Within TM, the (110) surface plane of IrRuMnNb [F$\bar{4}$3m, No. 216] (8.7 Å film) is found to have a workfunction of 4.66 eV.

ThSi2-type YSi2 [I41/amd] was studied in N12, where its mean density of states in a window of roughly ±0.4 eV centred on E$_F$ equals 0.441 states/eV per atom.

The (100) surface plane of Ga$_2$InN$_2$As [Imm2, No. 44] (6.9 Å film) was studied in HSE06 (remark: doubtful: it includes the strain energy of another functional's geometry), where its surface energy γ equals 0.59 J/m^2.

The (110) surface plane of UAs [Pm$\bar{3}$m, No. 221] (7.3 Å film) was studied in HSE06, where its calculated band gap equals 0.00 eV. Measurements on bulk UAs (Fm-3m) find a band gap of 0 eV (a metal, no gap).

The (100) surface of U2Co2Al [P4/mbm] (10.5 Å film) was studied in GAM (remark: doubtful), where its mean density of states in a window of roughly ±0.2 eV centred on E$_F$ equals 1.903 states/eV per atom, its electron spin polarization in an energy window around E$_F$ equals 60.64 % and its maximum spin magnetic moment on a single atom equals 2.873 Bohr magnetons.

Within HSE06, the (110) surface plane of CuIrTi$_4$ [P4/mmm, No. 123] (6.4 Å film) is found to have a calculated band gap of 0.00 eV.

Within vdW-DF3-opt2, Ga$_2$Au$_2$CaSr [P$\bar{3}$m1, No. 164] (remark: doubtful: it includes the strain energy of another functional's geometry) is found to have an E$_f$ of -0.71 eV/atom.

Within mBEEF, the (110) surface plane of Rb$_4$CsBr$_5$ [I4/mmm, No. 139] (10.4 Å film) is found to have an ionization potential of 6.21 eV.

A neutral In monovacancy (V$_{\mathrm{In}}$) (site 1 of 2) in In$_2$CdSeTe$_3$ [P1, No. 1] (35-atom cell, from the pure elements) was studied in r2SCAN+SOC (remark: doubtful: it includes the strain energy of another functional's geometry), where its E$_{form}$ equals 3.36 eV.

The (100) surface plane of ZnIr$_3$ [Imm2, No. 44] (4.1 Å film) was studied in PBEsol, where its surface energy γ equals 2.92 J/m^2.

Within HSE06, AuY$_7$O$_{12}$ [C2/c, No. 15] (far pair) is found to have a calculated largest gap near E$_F$ of 1.729 eV, a calculated HOMO-LUMO gap of 1.729 eV, a net spin magnetization integrated over the cell of 4 Bohr magnetons and a maximum spin magnetic moment on a single atom of 0.917 Bohr magnetons.

HfTi2Te6 [P-31m] was studied in r2SCAN+rVV10, where its mean density of states in a window of roughly ±0.4 eV centred on E$_F$ equals 0.443 states/eV per atom.

Within HISS, the (101) surface plane of Co$_2$MoTi$_3$ [P4/mmm, No. 123] (5.7 Å film) is found to have a calculated band gap of 0.00 eV.

The (001) surface plane of Pt$_8$Ge [I4/mmm, No. 139] (5.9 Å film) was studied in PBEsol, where its mean density of states in a window of roughly ±0.2 eV centred on E$_F$ equals 1.257 states/eV per atom.

Within r2SCAN, a neutral Cu monovacancy (V$_{\mathrm{Cu}}$) (site 3 of 5) in Cu$_{11}$NiPt$_4$ [Fmmm, No. 69] (32-atom cell, from the pure elements) is found to have an E$_{form}$ of 1.26 eV.

AlYCO [P6$_3$mc, No. 186] was studied in N12-SX, where its calculated minimum direct band gap equals 3.156 eV.

The (010) surface plane of TlAgS [Pnma, No. 62] (4.3 Å film) was studied in MS0, where its calculated minimum direct band gap equals 1.838 eV.

Within r2SCAN, a neutral P-on-In antisite (site 1 of 3) in In7GaP8 [Fmm2] (32-atom cell, from the pure elements) is found to have an E$_{form}$ of 2.75 eV.

Within r2SCAN, Ni at the Cu position (Ni$_{\mathrm{Cu}}$) in Sn$_4$InCu$_2$Au [P$\bar{3}$m1, No. 164] (1 in 8) is found to have a ΔE$_{sub}$ of -0.52 eV.

F substituting for S (next to 4 Zn) in CdZn4S2Se3 [Imm2] (1 in 6) was studied in PBEsol, where its ΔE$_{sub}$ equals 0.15 eV.

A two-dimensional crystal of B$_2$S$_2$O$_9$ [C2, No. 5] (3 layers) was studied in HSE06+D3, where its calculated minimum direct band gap equals 9.476 eV.

Ga2SeS [P2/m] was studied in rVV10, where its calculated minimum direct band gap equals 0.564 eV.

Within r2SCAN, Al$_6$As$_5$Sb [Pmm2, No. 25] is found to have an a-axis length of 4.073 Å, a unit-cell parameter b of 12.24 Å and a c lattice constant of 5.751 Å.

Within PBEsol, the (0001) surface plane of NiPd$_3$ [P6$_3$/mmc, No. 194] (4.4 Å film) is found to have a mean density of states in a window of roughly ±0.2 eV centred on E$_F$ of 1.689 states/eV per atom, an electron spin polarization in an energy window around E$_F$ of -68.35 % and a maximum spin magnetic moment on a single atom of 1.046 Bohr magnetons.